We ran r2SCAN+rVV10//rev-vdW-DF2 on the reaction iPr-dad* → CH3CH(CH3)NCHCHNC(CH3)CH3* + H* on Al/Co-terminated CoAl(110) (iPr-dad: 1,4-diisopropyl-1,4-diazabutadiene) (remark: not checked against measurements; the slab's lower magnetic state isn't used) and found that its ΔE_rxn (species adsorbed separately) is -0.23 eV.